First-principles data

reaction Ru(chd)(CO)3* → Ru(CO)3* + chd* on Ru(10-15) precovered with 5.9 CO per nm², 1.69 nm² cell, chd: 1,3-cyclohexadiene by optB88-vdW//rev-vdW-DF2 (remark: the same calculation in rev-vdW-DF2 missed its lab check on clean surfaces' barriers; the barrier may be far too high, as the path may not begin at the reactant's lowest pose; the clean surface was searched harder than the layer; it binds differently on the clean surface; DFT didn't follow the whole path; the clean surface's value is doubtful) → change in apparent activation energy relative to the clean surface, both measured from the gas phase 0.68 eV
amorphous InGaZn4O7 with an amorphous Al2O3 overlayer, Zn atom (bonded to 4 O at 1.89 to 2.21 Å; 2.1 Å from the defect's centre; 0.3 Å into the amorphous InGaZn4O7 from the interface) at an O vacancy (charge +2; 0.1 Å into the amorphous Al2O3 from the interface) in a stack by PBEsol ΔSCF on HSE06 geometries (remark: atoms' shifts narrowly missed their lab check; one small model of the interface; includes a wider rearrangement of the stack) → Zn 2p core-level shift relative to the same atom in the defect-free structure 1.16 eV, initial-state Zn 2p binding energy shift relative to the same atom in the defect-free structure 1.41 eV, Zn 2p ΔBE, final-state part (with defect minus without, same atom) -0.25 eV
sinoite (Si2N2O), V(Si)–V(O), ground-state structure at each charge state q by DD-r²SCAN (remark: not checked against measurements) → lowest of the three principal elastic dipole components, charge -2, Fermi level pinned to the VBM (positive = lattice dilation) 4.4 eV, elastic dipole tensor, middle principal component, q = -2, E_F at VBM, positive if the defect expands the lattice 11.4 eV, largest eigenvalue of the defect force-dipole tensor at charge -2, with the Fermi level at the valence band edge (positive when the defect expands the lattice) 12.8 eV
amorphous form of In2O3, O atom (bonded to 4 In; 2.75 Å from the defect) at interstitial H (charge -1; as a hydroxyl; nearest metals In at 2.3 Å, In at 2.6 Å, In at 2.7 Å, In at 2.9 Å and In at 3.0 Å) by r²SCAN (remark: not checked against measurements; a learned potential made the glass; metals trap two of the electrons, and in HSE06 such forms are almost never as stable as charge +1; includes a lasting rearrangement of the glass; without the cell's charged background, about 0.2 eV higher per unit of positive charge; with the core hole its sign may differ) → O 1s XPS binding energy shift (initial-state approximation) referenced to the mean of all O sites in the defect-free film 0.19 eV, initial-state oxygen 1s core-electron binding energy minus that of the same atom without the defect -0.24 eV
cleavage of ZrCl3* into ZrCl2* + Cl* on a D0₂₃ ZrAl3(110) slab terminated by Al by RPBE//rev-vdW-DF2 → E_a from the adsorbed reactant 0.36 eV
O vacancy in amorphous In–Zn–O with a cation ratio In:Zn of 5:1 by DD-PBE0 (remark: a learned potential made the glass; not checked against measurements; some of its traps are shallow in r2SCAN, and may ionise in a larger cell; leaves out sites that trap nothing; at some sites another trap is over 1 eV lower) → σ of ε(+2/0) over sites 0.46 eV
monoclinic HfO2 (P21/c), vanadium on the hafnium site, charge -1, spin 1, about C1 symmetry, nucleus: O with 1 V at 2.02 Å and 2 Hf at 2.02 to 2.10 Å, 2.02 Å from the atom with the most spin by PBEsol on HSE06 geometries → a_iso(¹⁷O) 2.13 MHz, axial component of the ¹⁷O hyperfine tensor, (A∥ − A_iso)/2 -1.29 MHz, ¹⁷O NQCC -1.36 MHz, Voronoi spin population of the atom 0.016 electrons
GaN(10-10) with 1 ML NH2 atop surface Ga and 1 ML H atop surface N (one per site), band of the rock of CH3 bonded to Si (mixed with the antisymmetric Si-C stretch of CH3 bonded to Si; the 2nd highest in wavenumber of 3 such; 2 modes per cell) at the reacting site after the step N-H* + SiMe3(NMe2) → N-SiMe3* + HNMe2, simulation cell of 1.0 nm² by r²SCAN+rVV10 (remark: the product may have lower forms) → contribution of the assigned motion to the band 65 %
Si vacancy near the nitrided SiO2/4H-SiC interfaces on both polar faces, 1.3 Å into the 4H-SiC from interface 2, the C face, (000-1), of 4H-SiC against nitrided SiO2, at a site bonded to 2 C + 2 N by r²SCAN (remark: one site in one model; one charge is only metastable; includes a wider rearrangement of the stack; the same calculation in HSE06 missed its lab check) → thermodynamic charge-state transition energy (-2/-3) measured from the valence band top of 4H-SiC 2.89 eV
amorphous InGaZnO4, O atom (bonded to 2 In and 1 Ga; 2.73 Å from the defect) at an O vacancy holding one H (charge -1; as H on metal; the missing O was bonded to 3 In and 1 Zn; nearest metals In at 2.1 Å, In at 2.1 Å, In at 2.4 Å, Zn at 2.4 Å and Zn at 3.0 Å) by r²SCAN (remark: such values missed their lab check; a learned potential made the glass; it may ionize in a larger cell; metals trap two of the electrons, and in HSE06 such forms are almost never as stable as charge +1) → ¹⁷O C_Q 4.07 MHz, η (EFG) 0.26
HfO2 in the tetragonal P42/nmc structure with Eu replacing 18.8% of the cations, charge-balanced by vacancies on 4.69% of the O sites, 0 GPa, Hf26Eu6O61 quasirandom supercell, single configuration by r²SCAN+rVV10 (remark: not checked against measurements; the tetragonal cell is distorted, and is tetragonal only on average; nearer to cubic than to tetragonal) → minimum pseudocubic lattice parameter 5.134 Å, middle pseudocubic lattice parameter 5.140 Å, largest pseudocubic lattice parameter 5.155 Å
InN (hexagonal, P63mc) with 6.25% Sn occupancy on the In site (2.0×10²¹ cm⁻³), neutral dopants on a regular lattice, r2SCAN cell of the dopant-free crystal, SOC off by TASK on r²SCAN geometries (remark: not checked against measurements) → electron Fermi energy (E_F − E_c) with the donors replaced by host atoms and their electrons compensated by jellium 2.095 eV